First-principles data

the reaction Al(CH3)3F* + TaF4* → Al(CH3)2F* + Ta(CH3)F4* on Al-terminated Al3Ta(110) was studied in rev-vdW-DF2 (remark: this method missed its lab check; the saddle is only one stage's, and another may be higher; DFT didn't follow the whole path), where its activation barrier from the separately adsorbed reactants equals 0.48 eV. Within DFT-r2SCAN, Sn at the Mo/α-Al₂O₃ coincidence phase boundary, (110) plane of Mo against the Al-terminated (0001) plane of α-Al₂O₃ (most stable site, one solute atom per 0.77 nm², matched at 11:4 surface cells, rotated by 7.1°, Al2O3 strained by 2.4% and -3.9%) (remark: an idealized interface, with no sites tried inside the Al2O3) is found to have a shortest Sn-Mo distance from the solute of 2.80 Å, a shortest Sn-Al distance from the solute of 3.00 Å, a shortest Sn-O distance from the solute of 3.48 Å, a Bader charge of the Sn solute of -0.33 e and a Voronoi volume of the Sn solute of 19.5 Å³. the solution-phase reaction H₂O₂ + GeH₂(SiH₃)₂ → H₂O + GeH₂(SiH₃)(OSiH₃) (solvent: water) (undissociated molecules at 1 mol/L in pure water, no explicit solvent) was studied in LC-ωPBE-D3(BJ)/SMD//B3LYP-D4 (remark: checked against only a few measurements), where its Gibbs energy of reaction at 25 °C equals -411.7 kJ/mol. Within DFT-r2SCAN, a Ga atom (bonded to 4 O; 3.50 Å from the defect) at interstitial H (charge -1; as a hydroxyl; nearest metals Zn at 2.4 Å, Zn at 2.5 Å, Ga at 2.5 Å, Zn at 2.9 Å and Zn at 3.1 Å) in amorphous InGaZnO4 (cooled at 270 K/ps) (remark: not checked against measurements; a learned potential made the glass; metals trap two of the electrons, and in HSE06 such forms are almost never as stable as charge +1; without the cell's charged background, about 0.2 eV higher per unit of positive charge; with the core hole its sign may differ) is found to have an initial-state Ga 1s binding-energy shift (relative to its element's mean in the defect-free film) of -0.02 eV and an initial-state Ga 1s binding-energy shift (relative to the same atom without the defect) of 0.17 eV. Within harmonic transition-state theory on RPBE//rev-vdW-DF2, MoO₂(NH₃)Br* → MoO₂(HBr)(NH₂)* on the Mo/N-terminated β-Mo₂N(001) surface (remark: only an estimate, as no saddle converged) is found to have a log10 of the forward rate constant in s⁻¹ (200 °C) of -25.4, a log10 of the forward rate constant in s⁻¹ (300 °C) of -18.5, a log10 of the forward rate constant in s⁻¹ (400 °C) of -13.6 and a log10 of the backward rate constant in s⁻¹ (300 °C) of -6.9. Within DFT-r2SCAN, Cᵢ in diamond-cubic germanium (at the measured lattice, charge 0, Cs symmetry, local vibrational mode: the 3rd highest of 3) (remark: the ground state's spin is unsure) is found to have a harmonic wavenumber of 321 cm-1, a harmonic wavenumber (64-site cell, one k-point) of 316 cm-1 and a harmonic wavenumber (¹³C in place of ¹²C at the defect's C) of 317 cm-1. the reaction MoI* → Mo* + I* on Mo(110) was studied in rev-vdW-DF2 (remark: this method puts whole depositions too far uphill), where its reaction energy (each species adsorbed separately) equals -0.11 eV. Within rev-vdW-DF2//r2SCAN+rVV10, the reaction O-H* + Ru(tmm)(CO)3 → O-Ru(CO)3(tmm·H)* (Ru(tmm)(CO)3 = tricarbonyl(trimethylenemethane)ruthenium) at a full inhibitor layer of (dimethylamino)trimethylsilane (bound by SiMe3(NMe2) + H* → SiC3H9* + C2H7N; 2.5 per nm²), less one molecule per cell, on amorphous Si2N2O with 1.7 NH2, 3.4 OH and 3.4 NH per nm² (1.18 nm² cell) (remark: not checked against measurements; its edge-sharing tetrahedra may be unusually reactive; one patch of a glass that a learned potential made; the slab has a lower form) is found to have a transition-state energy (relative to the separated reactants) of 1.76 eV, an activation barrier (from the adsorbed state) of 2.26 eV, a shift of the transition-state energy by the inhibitor (inhibited less uninhibited surface, each at its best site) of 1.36 eV and a reaction energy (from the separated reactants to the adsorbed products) of 0.78 eV. Within ωB97M-V/SMD//B3LYP-D4, the third transition state in the aqueous cleavage of the Ge-O bond of Ge(OH)3-OSi(OH)3 (a cluster model of SiGe's oxide) by HF (3 further explicit waters, etchant at 1 mol/L, associative path; at this point: Ge-O breaks) is found to have a Ge-O Wiberg bond order (bond to the leaving group) of 0.19, an intrinsic atomic orbital charge on the central Ge of 1.81 e and an intrinsic atomic orbital charge on the leaving O of -0.88 e. Within r2SCAN + T-matrix and Boltzmann transport, Hᵢ in diamond (carbon) (neutral, 1 unpaired electron, 1e20 defects/cm³) (remark: this method missed its lab check; leaves out scattering by the defect's spin or reorientation) is found to have a reduction of the lattice thermal conductivity at 300 K of 48 % and an added thermal resistivity at 300 K of 0.40 m K/kW. an O vacancy in a stack of orthorhombic Hf0.5Zr0.5O2 between W(001) electrodes (1.9 Å from the electrode's outer plane at interface 2, at a site bonded to 1 W + 2 Zr, 7.5×10¹³ per cm²) was studied in LAK (remark: one site in one model), where its number of Bader electrons that the electrode gains from the defect equals 0.59. the gas-phase ion-pair formation e⁻ + InMe2(NEtMe) → InMe2⁻ + NEtMe⁺ (rearranged) + e⁻ was studied in B2GP-PLYP-D3(BJ)//ωB97X-D3(BJ) (remark: not checked against measurements), where its thermochemical threshold energy at 0 K equals 6.65 eV. A Br atom (bonded to 3 Ru of the surface) of reacted HBr (split into Br (on Ru) and H (on Ru)) on (2×2)-O_hcp/Ru(0001) at θ_O = 0.25 (coverage 0.99 per nm²) was studied in PBEsol ΔSCF on r2SCAN+rVV10 geometries (remark: other products may be lower), where its core-level Br 3d5/2 binding energy (from the Fermi level, calibrated to one measured line) equals 69.21 eV. Within RPBE//rev-vdW-DF2, Co(CH3C(O)CHC(CH2)O)(acac)2 adsorbed on Co/Si-terminated CoSi(100) (acac: acetylacetonate) (remark: the same calculation in rev-vdW-DF2 missed its lab check) is found to have a formation energy (against Co(s), CH4(g), H2O(g) and H2(g)) of 19.90 eV. The reaction butanal → C4H7O* + H* (as an enolate) on amorphous HfO₂ surface bearing 6.7 OH groups per nm² (1.19 nm² cell, gas at 10 Pa) was studied in transition-state theory on rev-vdW-DF2//r2SCAN+rVV10 (remark: this method missed its lab check on sticking probabilities; one patch of a glass that a learned potential made), where its Arrhenius activation energy of the reaction from the adsorbed state (250 °C) equals 0.74 eV, its log10 of the rate constant of the reaction from the adsorbed state in s⁻¹ (250 °C) equals 5.5, its log10 of the reverse rate constant in s⁻¹ (250 °C) equals 7.4 and its log10 of the forward rate per site in s⁻¹, ignoring the reverse reaction (250 °C) equals 0.8. fluorine incorporated substitutionally at one lattice site 4.0 Å into ferromagnetic nickel from its (111) surface was studied in RPBE on rescaled rev-vdW-DF2 geometries (remark: the same calculation in rev-vdW-DF2 missed its lab check on pure metals), where its substitution energy (F taken from gaseous HF minus ½ H2, Ni returned to ferromagnetic solid Ni) equals 3.27 eV. Within DFT-r2SCAN, V_O with added Cl near the a-SiO₂/a-InGaZnO₄ interface (1.3 Å into the amorphous InGaZnO4 from interface 1) (remark: one site in one model; shallow levels aren't counted) is found to have a stable charge across the gap of amorphous InGaZnO4 of 1 e. Within r2SCAN+rVV10//rev-vdW-DF2, C₂H₆(ads) → C₂H₅(ads) + H(ads) on Al-terminated Al₃Ti(110) (remark: the same calculation in rev-vdW-DF2 missed its lab check) is found to have an activation barrier from the adsorbed reactant of 1.63 eV and an energy of the transition state relative to the gas-phase reactant of 1.43 eV. HfSb (P213) (r2SCAN structure) was studied in DFT-HSE06, where its product ρλ of resistivity and mean free path (constant mean free path) equals 18.1 ×10⁻¹⁶ Ω m². Within ωB97M-V//ωB97X-D3(BJ), the product adduct in the gas-phase ligand-exchange reaction of InF₃ with Al(C₂H₅)₃ to give In(C₂H₅)F₂ and Al(C₂H₅)₂F (singlet) (remark: not checked against measurements) is found to have an enthalpy at 298 K relative to the separated reactants of -367.7 kJ/mol. Re on Si's site in diamond cubic Si (Fd-3m) (charge +1, spin 1, about Td symmetry, nucleus: Re with 4 Si at 2.41 Å, part of the defect and with the most spin) was studied in DD-PBE0 on HSE06 geometries, where its net spin on the atom (in its Voronoi cell) equals 1.480 electrons. Within DFT-r2SCAN, wurtzite-type GaN with erbium substituted on 25% of the cation sites (stress-free, one quasi-random Ga36Er12N48 cell) (remark: the same calculation in r2SCAN+rVV10 missed its lab check) is found to have an optical permittivity perpendicular to c of 5.82 and an optical permittivity along c of 5.92. Within r2SCAN-D4//ωB97X-D3(BJ), the gas-phase dissociative ionization e⁻ + GaMe(SiMe3) → Ga(SiMe3) + CH3⁺ + 2 e⁻ (remark: not checked against measurements) is found to have a thermochemical threshold energy at 0 K of 12.02 eV. Within transition-state theory on r2SCAN+rVV10, tetrakis(dimethylamido)hafnium adsorbed on a full inhibitor layer of butanal (bound by butanal → C4H7O* + H*; 3.8 per nm²) on bare C54-phase TiSi₂(001) (1.57 nm² cell) (remark: not checked against measurements; the inhibitors move aside, over an unknown barrier; the slab has a lower form; with estimated vibrations) is found to have a Arrhenius activation energy of molecular desorption (250 °C) of 0.88 eV, a log10 of the prefactor of molecular desorption in s⁻¹ (250 °C) of 19.1, a log10 of the rate constant of molecular desorption in s⁻¹ (150 °C) of 8.6, a log10 of the rate constant of molecular desorption in s⁻¹ (250 °C) of 10.6 and a log10 of the rate constant of molecular desorption in s⁻¹ (350 °C) of 12.0.